formula; symmetry; system; theory; remark; result; lab value
HfTiO4; Pc; -; PET-OMat-S (machine-learned potential); -; volume 11 Å³/atom; -
SnGe2WO8; Cmm2; B substituting for Ge (site 2 of 2), 1 in 4; PBEsol; -; density of states within about 0.4 eV of the Fermi level 0.222 states/eV per atom; -
MnAl2O4 spinel; Fd-3m; -; PBE; -; largest spin moment on one atom 3.865 μB; ordered moment 3.58 μB (spinel, for Mn, 4.2 K, tetrahedral site, inversion 0.042, not corrected for inversion, neutron diffraction)
Pt4Ti4SiGe3; P-43m; -; PBEsol; -; formation energy -0.9 eV/atom; -
ordered Sc0.5In0.5N; R-3m; -; PBE; -; "lattice constant a 3.269 Å; lattice constant c 31.76 Å"; -
InSb; -; (110)-cut slab, around 9 Å in thickness; PBEsol; -; ionization potential 4.6 eV; -
beta-MnO2; P42/mnm; neutral O interstitial, 24-atom cell; PBEsol; -; "density of states within about 0.4 eV of the Fermi level 0.327 states/eV per atom; net spin moment of the cell 0.004 μB; largest spin moment on one atom 2.071 μB"; -
delafossite RhCuO2(10-10) surface; -; film thickness 5.4 Å; PW91; -; surface energy 1.6 J/m2; -
MoTi3N2(100) surface; Imm2; film thickness 4.1 Å; PBEsol; -; surface energy 2.0 J/m2; -
Al4P3As; Cm; -; PBEsol; -; highest zone-centre vibration of the computed cell 430.4 cm⁻¹; -
SrCa3O4; C2/m; (010) surface, 6.9 Å film; PBE+D3; -; calculated band gap 2.2 eV; -
ordered Sc0.5Al0.5N(11-20) surface; P3m1; film thickness 8.3 Å; LDA; -; ionization potential 4.4 eV; -
cubic BN(110) surface; -; film thickness 19.1 Å; LDA; -; ionization potential 7.0 eV; -
Ba3AgN; P63/mmc; -; WC; -; "elastic constant C11 31.86 GPa; elastic constant C12 19.47 GPa; elastic constant C13 6.62 GPa; elastic constant C33 57.26 GPa; elastic constant C44 -30.86 GPa; highest zone-centre vibration of the computed cell 446.2 cm⁻¹"; -
Ba3LaAs2; Immm; (100) surface, 7.0 Å film; PBEsol; -; "mean distance to the nearest neighbour 3.161 Å; distance between the film's outermost nuclei 6.258 Å; shortest distance between two atoms 3.019 Å"; -
Mo3S4Te2; Cm; isolated sheet, 2-layer-thick film; PBE+D3(BJ); doubtful; electron affinity 3.4 eV; -
Ga2NiS4; P-3m1; isolated sheet, 2-layer-thick film; vdW-DF-cx; -; work function 4.3 eV; -
Hf2S3Se; P3m1; neutral Se vacancy, 24-atom cell; PBE; doubtful: the moment doesn't fit the electron count, so bands are partly filled on this k-mesh; "net spin moment of the cell 1.604 μB; largest spin moment on one atom 0.199 μB"; -
AuAg3; -; (111)-cut slab, ~9 Å thick, outermost Au replaced by Sn; PBEsol; -; work function 4.4 eV; -
Al2Ru(100) surface; I4/mmm; film thickness 15.6 Å; PBEsol; -; surface energy 2.7 J/m2; -
rhombohedral SbI3; R-3; isolated sheet, 2-layer-thick film; r²SCAN+D3(BJ); -; electron affinity 3.9 eV; -
Pd; Fm-3m; (110) surface, 6.9 Å film; LDA; -; calculated band gap 0.0 eV; bulk Pd (Fm-3m): band gap 0 eV (a metal, no gap)
TiMo2NbS8; P3m1; Fe substituting for Mo (site 2 of 2), 1 in 6; PBE+D3(BJ); -; "density of states within about 0.4 eV of the Fermi level 0.417 states/eV per atom; spin polarisation near the Fermi level 16.07 %; net spin moment of the cell 1.658 μB; largest spin moment on one atom 1.167 μB"; -
Zr2SrBaO6; Pmn21; -; LDA; doubtful: it includes the strain energy of another functional's geometry; energy of mixing from SrZrO3 and BaZrO3 in the Pnma structure 12.29 meV/atom; -
HgRu2Si; P4/mmm; -; PBE; -; volume 15 Å³/atom; -
AgYSe2; P3m1; -; HSE06@PBE; -; calculated band gap 2.6 eV; -
TiSSe; P3m1; -; MS2; doubtful: it includes the strain energy of another functional's geometry; formation energy -1.3 eV/atom; -
Cd3SSeTe; P3m1; Zn on the Cd site (Zn(Cd)) (site 6 of 6), substitution level 1/18; LDA; -; calculated gap between filled and empty levels 0.000 eV; -
SnMg2S3; Immm; neutral vacant Sn site (Vac(Sn)), pure-element reservoirs, 30-atom supercell; r2SCAN; -; formation energy -0.3 eV; -
CuNi2Co(110) surface; Pmm2; film thickness 6.0 Å; PBEsol; -; magnetic moment 0.8 μB/atom; -
Janus PtSSe; P3m1; sheet, 2 layers; rev-vdW-DF2; -; calculated band gap 0.5 eV; -
GeSnSi4N8; Pm; -; MACE-MPA-0 (machine-learned potential); -; "longitudinal speed of sound in a polycrystal 8.128 km/s; transverse speed of sound in a polycrystal 4.402 km/s; elastic Debye temperature 641.5 K"; -